First-principles data

SnHgSe2 (space group Cm) was studied in DFT-PBEsol, where its formation energy equals -0.17 eV per atom.
Sr2ScBiO6 (space group Fm-3m) was studied in DFT (LDA), where its formation energy equals -2.73 eV per atom.
Within PET-MAD-S 1.6 (machine-learned potential), orthorhombic Sr₂LiCuP₂ (space group No. 25) is found to have a formation energy of -1.01 eV per atom.
trigonal Ni₈AuInSn₂ (space group No. 156) was studied in TM (remark: doubtful: it includes the strain energy of another functional's geometry), where its formation energy equals -0.11 eV per atom.
Within rMS-RPBEl, orthorhombic WTiTe₄ (space group No. 35) (remark: doubtful: it includes the strain energy of another functional's geometry) is found to have a formation energy of -0.29 eV per atom.
rhombohedral AuPd₄Sb (space group No. 166) was studied in DFT-PBEsol, where its formation energy equals -0.04 eV per atom.
SnTiO3 (space group I4/m) was studied in vdW-DF-C09 (remark: doubtful: it includes the strain energy of another functional's geometry), where its formation energy equals -2.59 eV per atom.
trigonal MgCd₃SeTe₃ (space group No. 156) was studied in PET-OMat-S (machine-learned potential), where its formation energy equals -0.60 eV per atom.
Sc4LiCu2Zn (space group R-3m) was studied in DFT-r2SCAN, where its formation energy equals -0.20 eV per atom.
Within DFT-PBEsol, trigonal Rh₇Ni₂ (space group No. 162) is found to have a formation energy of 0.05 eV per atom.
orthorhombic Sc₆Zn₄CdSi (space group No. 65) was studied in DFT-PBEsol, where its formation energy equals -0.43 eV per atom.
Within DFT-HSE06, rhombohedral CsCl₃ (space group No. 166) is found to have a formation energy of -1.04 eV per atom.